First-principles data

| Formula | Symmetry | System | Theory | Remark | Result |
|---|---|---|---|---|---|
| L21 AlCo2Nb | - | V_Al⁰ defect, 32 atoms per supercell | r²SCAN | - | average outward displacement of the defect's nearest neighbors 0.014 Å; largest host-atom relaxation distance 0.047 Å |
| Fe14GaMn | Cmmm, No. 65 | V_Fe⁰ defect (site 6 of 6), 32 atoms per supercell | r²SCAN | doubtful: the result may have an error that comes from the set-up or the analysis | average outward displacement of the defect's nearest neighbors -0.052 Å |
| LiLa2AuO2Te2 | P-4m2, #115 | neutral Au antisite on the Te site, 32 atoms/cell | r²SCAN | - | average outward displacement of the defect's nearest neighbors -0.138 Å; largest host-atom relaxation distance 0.194 Å |
| Ni6SnZn | P-6m2, No. 187 | Zn_Ni⁰ defect (site 1 of 2), 24 atoms per supercell | r²SCAN | - | average outward displacement of the defect's nearest neighbors 0.020 Å; largest host-atom relaxation distance 0.068 Å |
| ordered GaP0.875As0.125 | P1, No. 1 | V_Ga⁰ defect (site 2 of 8), 32 atoms per supercell | r²SCAN | - | average outward displacement of the defect's nearest neighbors -0.068 Å; largest host-atom relaxation distance 0.100 Å |
| N2ScY | R-3m, No. 166 | V_N⁰ defect, 28 atoms per supercell | r²SCAN | - | average outward displacement of the defect's nearest neighbors 0.091 Å; largest host-atom relaxation distance 0.123 Å |
| C5Hf3Ta2 | C2/m, No. 12 | V_Hf⁰ defect (site 1 of 2), 30 atoms per supercell | r²SCAN | - | average outward displacement of the defect's nearest neighbors 0.081 Å; largest host-atom relaxation distance 0.082 Å |
| RuRh7 | Fm-3m | neutral Ru vacancy, 32-atom cell | r²SCAN | - | average outward displacement of the defect's nearest neighbors -0.003 Å; largest host-atom relaxation distance 0.003 Å |
| Bi5PtSr8 | I-4, No. 82 | V_Bi⁰ defect (site 2 of 2), 28 atoms per supercell | r²SCAN | - | average outward displacement of the defect's nearest neighbors 0.125 Å; largest host-atom relaxation distance 0.340 Å |
| C7GeSi8 | Amm2, No. 38 | V_C⁰ defect (site 4 of 4), 32 atoms per supercell | r²SCAN | - | average outward displacement of the defect's nearest neighbors 0.068 Å; largest host-atom relaxation distance 0.217 Å |
| Cu3Ni | C2/m, No. 12 | V_Cu⁰ defect (site 3 of 3), 32 atoms per supercell | r²SCAN | - | average outward displacement of the defect's nearest neighbors -0.031 Å; largest host-atom relaxation distance 0.050 Å |
| MgZr3 | Pmmn, No. 59 | V_Mg⁰ defect, 32 atoms per supercell | r²SCAN | - | average outward displacement of the defect's nearest neighbors -0.016 Å; largest host-atom relaxation distance 0.057 Å |
| LaZnHfAs3 | P21/m | neutral Zn-on-As antisite (next to 1 Hf, 2 La and 3 Zn), 24-atom cell | r²SCAN | - | average outward displacement of the defect's nearest neighbors -0.004 Å; largest host-atom relaxation distance 0.150 Å |
| ordered BaIn3.5Al0.5 | P-4m2, No. 115 | In_Al⁰ defect, 40 atoms per supercell | r²SCAN | - | average outward displacement of the defect's nearest neighbors 0.092 Å; largest host-atom relaxation distance 0.096 Å |
| Pt3Sn2 | Cmcm, No. 63 | V_Pt⁰ defect (9-fold site), 30 atoms per supercell | r²SCAN | - | average outward displacement of the defect's nearest neighbors -0.053 Å; largest host-atom relaxation distance 0.122 Å |
| ordered Hf0.5Ti0.5GeO4 | Imm2, No. 44 | V_Ge⁰ defect (site 1 of 2), 24 atoms per supercell | r²SCAN | - | average outward displacement of the defect's nearest neighbors 0.219 Å; largest host-atom relaxation distance 0.259 Å |
| S8TaV2W | P-6m2, No. 187 | v_S⁰ defect (site 4 of 4), 36 atoms per supercell | rVV10 | - | average outward displacement of the defect's nearest neighbors -0.019 Å; largest host-atom relaxation distance 0.040 Å |
| GaPdRuZr | I-4m2, No. 119 | Ru_Zr⁰ defect, 32 atoms per supercell | r²SCAN | - | average outward displacement of the defect's nearest neighbors -0.072 Å; largest host-atom relaxation distance 0.132 Å |
| SSb2Sc3 | P-3m1, No. 164 | Sb_Sc⁰ defect (next to 6 Sb), 24 atoms per supercell | r²SCAN | - | average outward displacement of the defect's nearest neighbors 0.043 Å; largest host-atom relaxation distance 0.106 Å |
| Al2CuNi3 | Cmmm, No. 65 | V_Al⁰ defect, 36 atoms per supercell | r²SCAN | - | average outward displacement of the defect's nearest neighbors -0.035 Å; largest host-atom relaxation distance 0.212 Å |
| ordered W0.25Mo0.75C | Pmn21, No. 31 | Mo_W⁰ defect, 32 atoms per supercell | r²SCAN | - | average outward displacement of the defect's nearest neighbors 0.005 Å; largest host-atom relaxation distance 0.006 Å |
| Ni2Si4Zr3 | C2/m, No. 12 | V_Si⁰ defect (3-fold site), 27 atoms per supercell | r²SCAN | - | average outward displacement of the defect's nearest neighbors 0.074 Å; largest host-atom relaxation distance 0.385 Å |
| ordered W0.5Mo0.5S1.25Te0.75 | P3m1, No. 156 | V_Te⁰ defect (site 2 of 3), 48 atoms per supercell | r²SCAN+rVV10 | - | average outward displacement of the defect's nearest neighbors -0.057 Å; largest host-atom relaxation distance 0.082 Å |
| SrIn8 | I4/mmm | neutral In vacancy (next to 11 In and 1 Sr), 27-atom cell | PBEsol | - | average outward displacement of the defect's nearest neighbors -0.034 Å; largest host-atom relaxation distance 0.666 Å |